DFT results

| Compound | Space group | Method | Mean imaginary part of the interband dielectric function from 800 to 2500 nm |
|---|---|---|---|
| AsPdPt5 | P4/mmm, No. 123 | r²SCAN | 43 |